{"compound": "monoclinic HfO2", "space_group": "P21/c", "system": "Si on Hf's site next to a vacancy of O, charge -1, spin 1/2, on the O site with 3 Hf at a mean 2.08 Å, about C1 symmetry, nucleus: Hf with 6 O at 2.02 to 2.20 Å, 3.42 Å from the atom with the most spin", "method": "HSE06", "remark": "the isotropic part lacks core polarization", "A_iso(¹⁷⁷Hf) [MHz]": 29.5, "¹⁷⁷Hf anisotropic hyperfine parameter b (A∥ = a + 2b) [MHz]": 2.31}